Task: estimate the r2SCAN result for Sr2MgPd3As4 [P-4m2].
Answer: spectral width of the hyperbolic regime 0.00 eV and average interband contribution to Im(ε) in the 800–2500 nm range 28

Task: estimate the r2SCAN result for tetragonal Y$_2$IrAg [P4/mmm].
Answer: spectral width of the hyperbolic regime 0.00 eV and average interband contribution to Im(ε) in the 800–2500 nm range 19

Task: estimate the r2SCAN result for orthorhombic ordered Ba$_{0.5}$Sr$_{0.5}$PtGa$_2$ [Amm2].
Answer: spectral width of the hyperbolic regime 0.00 eV and average interband contribution to Im(ε) in the 800–2500 nm range 31

Q: What does r2SCAN give for hexagonal Ti$_4$ZnC$_2$Bi [P-6m2]?
A: The spectral width of the hyperbolic regime is 0.00 eV and the average interband contribution to Im(ε) in the 800–2500 nm range is 45.

Task: estimate the r2SCAN result for tetragonal SrAu$_6$Ge$_4$ [I-42m].
Answer: spectral width of the hyperbolic regime 0.00 eV and average interband contribution to Im(ε) in the 800–2500 nm range 62

Task: estimate the r2SCAN result for tetragonal Sr$_2$IrInC [P4/mmm].
Answer: spectral width of the hyperbolic regime 0.00 eV and average interband contribution to Im(ε) in the 800–2500 nm range 23

Task: estimate the r²SCAN+rVV10 result for monoclinic ordered Sr$_{0.5}$Ca$_{0.5}$LaTe$_2$ [P2/m].
Answer: spectral width of the hyperbolic regime 0.00 eV and average interband contribution to Im(ε) in the 800–2500 nm range 3.2

Task: estimate the r2SCAN result for trigonal Mg$_2$Pd$_3$In [P-3m1].
Answer: spectral width of the hyperbolic regime 0.00 eV and average interband contribution to Im(ε) in the 800–2500 nm range 14

Task: estimate the r2SCAN result for tetragonal Ca$_2$AgIn$_7$ [P-4m2].
Answer: spectral width of the hyperbolic regime 0.12 eV and average interband contribution to Im(ε) in the 800–2500 nm range 32

Q: What does r2SCAN give for tetragonal LaMg$_{12}$ [I4/mmm]?
A: The spectral width of the hyperbolic regime is 0.00 eV and the average interband contribution to Im(ε) in the 800–2500 nm range is 63.

Q: What does r2SCAN give for tetragonal Sr$_2$ScPt$_4$Sn$_3$ [P-4m2]?
A: The spectral width of the hyperbolic regime is 0.00 eV and the average interband contribution to Im(ε) in the 800–2500 nm range is 36.

Task: estimate the r2SCAN result for orthorhombic LaMg$_5$Sn$_2$ [Immm].
Answer: spectral width of the hyperbolic regime 0.00 eV and average interband contribution to Im(ε) in the 800–2500 nm range 39

Q: What does r2SCAN give for monoclinic V$_5$W$_7$ [C2/m]?
A: The spectral width of the hyperbolic regime is 0.00 eV and the average interband contribution to Im(ε) in the 800–2500 nm range is 35.

Task: estimate the r2SCAN result for monoclinic Cu$_2$Ag$_3$In$_4$ [C2/m].
Answer: spectral width of the hyperbolic regime 0.00 eV and average interband contribution to Im(ε) in the 800–2500 nm range 49

Task: estimate the r2SCAN result for MgNi3As2 [C2/m].
Answer: spectral width of the hyperbolic regime 0.00 eV and average interband contribution to Im(ε) in the 800–2500 nm range 37

Task: estimate the r2SCAN result for rhombohedral PdPtAgAu [R3m].
Answer: spectral width of the hyperbolic regime 0.00 eV and average interband contribution to Im(ε) in the 800–2500 nm range 46

Q: What does r2SCAN give for La4CoIn3 [P4/mmm]?
A: The spectral width of the hyperbolic regime is 0.00 eV and the average interband contribution to Im(ε) in the 800–2500 nm range is 34.

Task: estimate the r2SCAN result for trigonal AgNi$_2$Te$_3$ [P-3m1].
Answer: spectral width of the hyperbolic regime 0.00 eV and average interband contribution to Im(ε) in the 800–2500 nm range 31

Q: What does r2SCAN give for hexagonal LaRu$_2$ [P6$_3$/mmc]?
A: The spectral width of the hyperbolic regime is 0.00 eV and the average interband contribution to Im(ε) in the 800–2500 nm range is 63.

Q: What does r2SCAN give for rhombohedral ordered Ba$_{0.25}$Ca$_{0.75}$Al$_2$ [R3m]?
A: The spectral width of the hyperbolic regime is 0.00 eV and the average interband contribution to Im(ε) in the 800–2500 nm range is 38.

Task: estimate the r²SCAN+rVV10 result for HgInBr [P4/nmm].
Answer: spectral width of the hyperbolic regime 0.55 eV and average interband contribution to Im(ε) in the 800–2500 nm range 3.0

Q: What does r2SCAN give for hexagonal HoCuPb [P6$_3$/mmc]?
A: The spectral width of the hyperbolic regime is 0.10 eV and the average interband contribution to Im(ε) in the 800–2500 nm range is 30.

Task: estimate the r2SCAN result for tetragonal YRh$_2$GeSi [I4mm].
Answer: spectral width of the hyperbolic regime 0.00 eV and average interband contribution to Im(ε) in the 800–2500 nm range 31

Q: What does r2SCAN give for PrPdPb [P-62m]?
A: The spectral width of the hyperbolic regime is 0.00 eV and the average interband contribution to Im(ε) in the 800–2500 nm range is 34.

Q: What does r2SCAN give for tetragonal VMoNi$_2$ [P4/mmm]?
A: The spectral width of the hyperbolic regime is 0.00 eV and the average interband contribution to Im(ε) in the 800–2500 nm range is 55.

Task: estimate the r2SCAN result for monoclinic CaNbAl$_{11}$ [C2/m].
Answer: spectral width of the hyperbolic regime 0.00 eV and average interband contribution to Im(ε) in the 800–2500 nm range 63

Q: What does r2SCAN give for orthorhombic TiNb$_2$Pt [Ama2]?
A: The spectral width of the hyperbolic regime is 0.00 eV and the average interband contribution to Im(ε) in the 800–2500 nm range is 62.

Task: estimate the r2SCAN result for orthorhombic Zn$_5$Ga [Amm2].
Answer: spectral width of the hyperbolic regime 0.00 eV and average interband contribution to Im(ε) in the 800–2500 nm range 47

Task: estimate the r2SCAN result for orthorhombic LaCuAl$_4$ [Cmcm].
Answer: spectral width of the hyperbolic regime 0.00 eV and average interband contribution to Im(ε) in the 800–2500 nm range 47

Task: estimate the r2SCAN result for Sr3Ag4Au4 [Immm].
Answer: spectral width of the hyperbolic regime 0.00 eV and average interband contribution to Im(ε) in the 800–2500 nm range 29

Q: What does r2SCAN give for hexagonal Ni$_2$Zn$_3$Sn$_2$ [P6$_3$/mmc]?
A: The spectral width of the hyperbolic regime is 0.00 eV and the average interband contribution to Im(ε) in the 800–2500 nm range is 24.

Q: What does r2SCAN give for monoclinic La$_6$MgCo$_2$ [C2/m]?
A: The spectral width of the hyperbolic regime is 0.00 eV and the average interband contribution to Im(ε) in the 800–2500 nm range is 47.